{"compound": "α-cristobalite SiO₂(101) with a surface OCH₃ density of 4.9 nm⁻²", "system": "surface C atom (bonded to 3 H and O; level with the surface's top heavy atom; one of 8 alike)", "method": "r2SCAN on r2SCAN+rVV10 geometries", "ground-state Bader charge of C [e]": 0.46, "Bader charge of C with the core hole (hole charge included) [e]": -0.58, "max–min spread in initial-state C 1s chemical shifts among like atoms [eV]": 0.20}
{"compound": "(2×2)-O/Ru(0001) (0.25 ML, hcp hollow)", "system": "C atom (bonded to 2 H, C and Si) of intact adsorbed Si(nPr)Cl3, coverage 0.99 per nm²", "method": "r2SCAN on r2SCAN+rVV10 geometries", "remark": "at best metastable, as a reacted form is lower", "ground-state Bader charge of C [e]": -0.74, "Bader charge of C with the core hole (hole charge included) [e]": -1.42, "screening electrons gained by the adsorbate with the core hole (Bader count, which overstates charge transfer)": 0.34}
{"compound": "amorphous HfO₂ surface at a coverage of 6.7 OH per nm²", "system": "C atom (bonded to 3 H and C; one of 3 alike) of intact adsorbed AlEt3, coverage 0.84 per nm²", "method": "r2SCAN on r2SCAN+rVV10 geometries", "remark": "one small patch, and a learned potential made the glass", "ground-state Bader charge of C [e]": 0.00, "Bader charge of C with the core hole (hole charge included) [e]": -1.09, "screening electrons gained by the adsorbate with the core hole (Bader count, which overstates charge transfer)": 0.07, "max–min spread in initial-state C 1s chemical shifts among like atoms [eV]": 0.23}